Computed values

According to r2SCAN meta-GGA, monoclinic OsPtP4 [P21, no. 4] has a magnetic moment of 0.00 μB per atom.

According to r2SCAN+D4, trigonal TmY2O3BrCl2 [P-3m1, no. 164] (remark: 4f moments left out) has a magnetic moment of 0.00 μB per atom.